DFT results

| formula | case | theory | remark | result |
|---|---|---|---|---|
| *HCOOH → *HCOO + *H on CO*-precovered Rh(111), 6.0 CO* nm⁻² | 1.01 nm² cell | optB88-vdW//rev-vdW-DF2 | not checked against measurements | ΔEr (each adsorbed species calculated separately) -0.37 eV |
| amorphous SiO2 surface bearing 4.1 OH groups per nm² | reaction C5H9O2* + H* → tBuCOOH at a full inhibitor layer of pivalic acid (bound by tBuCOOH + OH* → C5H9O2* + H2O; 2.8 per nm²), 1.45 nm² cell | rev-vdW-DF2//r2SCAN+rVV10 | r2SCAN+rVV10 missed its lab check on layers' densities and losses; one patch of a glass that a learned potential made; the slab has a lower form | ΔE_rxn (adsorbed products) 0.98 eV; ΔE_rxn (separated products) 1.73 eV; gaseous product desorption energy 0.75 eV |
| Al(C2H5)F2(a) → AlF2(a) + C2H5(a), NiAl(110), Al/Ni termination | - | optB88-vdW//rev-vdW-DF2 | this method puts whole depositions too far uphill | ΔEr (each adsorbed species calculated separately) 0.69 eV |
| MoF5(a) + SiH3(a) → MoF4(a) + SiH3F(a) on a Mo(110) surface | - | optB88-vdW//rev-vdW-DF2 | this method puts whole depositions too far uphill | ΔEr (each adsorbed species calculated separately) -0.77 eV |
| the reaction NH3* → NH2* + H* on Ru(0001) precovered with 7.9 O per nm² | 1.02 nm² cell | RPBE//rev-vdW-DF2 | not checked against measurements | ΔEr (each adsorbed species calculated separately) 0.88 eV |
| the reaction MoCl5* + SiCl3* → MoCl4* + SiCl4* on Si-terminated tetragonal MoSi2(112) | - | rev-vdW-DF2 | this method puts whole depositions too far uphill | ΔEr (each adsorbed species calculated separately) 0.95 eV |
| bare W(110) | reaction Hf(NMe2)4 → C8H23HfN4* + H* (by C-H scission; Hf(NMe2)4 = tetrakis(dimethylamido)hafnium) at a full inhibitor layer of 1,3-diisopropylimidazol-2-ylidene (bound by IiPr → C9H15N2* + ½ H2; 1.3 per nm²), less one molecule per cell,, 1.48 nm² cell | rev-vdW-DF2//r2SCAN+rVV10 | not checked against measurements; its electronic state is in doubt | adsorbed-product state energy with respect to the isolated reactants -3.12 eV |
| TiN (100), bare | reaction ZrCl4 → ZrCl3* + Cl* at a full inhibitor layer of butanethiol (bound by BuSH → C4H9S* + ½ H2; 5.6 per nm²), less one molecule per cell,, 1.78 nm² cell | r2SCAN+rVV10 | not checked against measurements; other bonds change too; the inhibitors move aside, over an unknown barrier; the reference layer relaxed to a lower form | adsorbed-product state energy with respect to the isolated reactants -0.76 eV |